Calculated properties

crystal & symmetry & theory & remark & energy of formation [eV per atom] \\
\hline
hexagonal Ni2AgCu2In intermetallic & P-6m2 & RPA@r2SCAN & - & 0.12 \\
trigonal NiRu4Al5 intermetallic & P3m1 & mBEEF & doubtful: it includes the strain energy of another functional's geometry & -0.27 \\
cubic WMg6 intermetallic & Fm-3m & revTPSS & - & 0.39 \\
cubic barium magnesium manganese oxide (Ba2MgMnO6) & Fm-3m & r2SCAN & - & -2.44 \\
tetragonal VIr4Fe3 intermetallic & I4/mmm & PBEsol & not the ground state; doubtful: it relaxed to a cell whose proportions differ from the given one's by over 8% & -0.21 \\
orthorhombic chromium nickel arsenide (CrNi3As2) & Ibam & PET-OMat-S (machine-learned potential) & - & -0.15 \\
ZnPo & Fm-3m & HSE06 & - & -0.11 \\
orthorhombic barium lead tin oxide (BaPbSn2O6) & Pmm2 & LDA & doubtful: it includes the strain energy of another functional's geometry & -2.13 \\
hexagonal zirconium palladium antimonide (ZrPd2Sb) & P63/mmc & PET-OMat-S (machine-learned potential) & - & -0.70 \\
monoclinic potassium bismuth niobium oxide (KBi2NbO6) & C2/m & MS2 & doubtful: it includes the strain energy of another functional's geometry & -1.96 \\
monoclinic Hf2S2SeTe & Pm & rVV10 & - & -1.16 \\
SnGe4Te5 & C2/m & r2SCAN & - & -0.05 \\
tetragonal barium palladium gold antimonide (Ba2Pd4AuSb3) & P-4m2 & SevenNet-l3i5 (machine-learned potential) & - & -0.75 \\
tetragonal MgTiRh4Zn2 intermetallic & P4/mmm & LDA & - & -0.62 \\
orthorhombic titanium niobium silicide (Ti3NbSi2) & Cmcm & PET-OMat-S (machine-learned potential) & - & -0.68 \\
monoclinic Zn2Mg2CdSeTe4 & Cm & r2SCAN & - & -0.79 \\
tetragonal yttrium palladium antimonide (YPd6Sb) & P4/mmm & PET-MAD-S 1.6 (machine-learned potential) & - & -0.65 \\
orthorhombic tungsten cobalt germanide (WCoGe) & Pnma & r2SCAN & - & 0.07 \\
Co4Pt5In & P4/mmm & LDA & doubtful: it includes the strain energy of another functional's geometry & -0.05 \\
rhombohedral tantalum niobium tungsten carbide (TaNbW2C3) & R3m & PET-OMat-S (machine-learned potential) & - & -0.20 \\
orthorhombic indium niobium fluoride (InNbF5) & Imma & PET-MAD-S 1.6 (machine-learned potential) & - & -2.79 \\
hexagonal hafnium aluminum carbide (Hf5AlC2) & P-6m2 & r2SCAN & - & -0.70 \\
Cr3Si-type PtMo3 & - & r2SCAN+rVV10 & - & -0.11 \\
rhombohedral potassium iron oxide (KFeO3) & R-3 & HSE06 & - & -1.14 \\
orthorhombic copper mercury gallium sulfide (CuHg2GaS4) & Aem2 & SevenNet-l3i5 (machine-learned potential) & - & -0.35 \\
Hf3CoO & Cmcm & r2SCAN+rVV10 & doubtful: it includes the strain energy of another functional's geometry & -1.35 \\
hexagonal magnesium bismuth nitride (MgBi2N) & P63/mmc & PBEsol & - & 0.42 \\
trigonal zirconium hafnium tin selenide (Zr2HfSn2Se10) & P3m1 & HSE06 & doubtful: it includes the strain energy of another functional's geometry & -1.08 \\
Zr2V2SiGe & I4mm & GAM & - & -0.79 \\
LaPdPtGe2 & C2 & HSE06 & doubtful: it includes the strain energy of another functional's geometry & -1.02 \\
tetragonal molybdenum tin germanide (Mo6SnGe) & P4/mmm & HSE06 & - & 0.22 \\
LaRuGe & P4/nmm & HSE06 & - & -0.83 \\